{"compound": "LiWMoAl2B2", "space_group": "Cmcm", "method": "DFT-r2SCAN", "formation energy [eV/atom]": -0.33}
{"compound": "V3O4", "space_group": "P1", "method": "r²SCAN+U", "formation energy [eV/atom]": -2.35}
{"compound": "Ac4O5Te(01-11) surface", "space_group": "P-3m1", "method": "DFT-r2SCAN", "surface energy [J/m2]": 0.63}
{"compound": "zinc-blende ZnSe", "space_group": "F-43m", "method": "r²SCAN+rVV10", "density [g/cm³]": 5.33, "energy above competing phases [meV/atom]": -494, "cohesive energy [eV/atom]": 3.01, "measured": "density = 5.263 g/cm³, cohesive energy = 125 kcal/mol, or 2.71 eV per atom"}
{"compound": "MoHg7P13", "space_group": "P-3", "method": "r²SCAN+rVV10", "remark": "the magnetic order is undecided", "largest atomic moment [μB]": 1.76, "magnetisation [T]": 0.00, "lead of parallel spins over the best other order [meV per magnetic atom]": -1}
{"compound": "BiCu2SbS4", "space_group": "P21/m", "method": "r²SCAN+D4", "volume [Å³/atom]": 21.1}
{"compound": "Ti7In2Ga2B8", "space_group": "P-6m2", "method": "DFT-r2SCAN", "density [g/cm³]": 5.66, "energy above competing phases [meV/atom]": 36, "cohesive energy [eV/atom]": 5.71, "states at Fermi level [per eV per atom]": 0.30}
{"compound": "NiTi11O24", "space_group": "Cmmm", "method": "r²SCAN+U", "volume [Å³/atom]": 10.3}